Simulation summary

compound; case; method; remark; initial-state C 1s binding-energy shift from the perfect crystal (one atom 2.6 Å from the defect's centre, the higher in value of 2 sorts there) [eV]; initial-state C 1s binding-energy shift from the perfect crystal (one atom 3.0 Å from the defect's centre, the lower in value of 2 sorts there) [eV]; initial-state C 1s binding-energy shift from the perfect crystal (one atom 3.0 Å from the defect's centre, the higher in value of 2 sorts there) [eV]; initial-state C 1s binding-energy shift from the perfect crystal (mean over 2 atoms 3.1 Å from the defect's centre) [eV]; initial-state C 1s binding-energy shift from the perfect crystal (one atom 3.6 Å from the defect's centre) [eV]
cubic diamond (C); C_i–Sn_C pair, net charge -2 e; DFT (r2SCAN); "such values missed their lab check; one k-point can split like atoms by about 0.3 eV"; -2.93; -3.01; -1.68; -1.73; -1.29